Simulation summary

Task: estimate the PBEsol result for an isolated W adatom on Ru(0001) with 25% Ga in the top layer (remark: the added element's arrangement is assumed).
Answer: distance to the nearest Ru atom (at the easiest hop's saddle) 2.21 Å, height above the clean surface's outermost atom (at the easiest hop's saddle) 1.42 Å, Bader charge (at the easiest hop's saddle) 0.38 e and magnitude of its Hirshfeld spin moment (at the easiest hop's saddle) 0.00 μB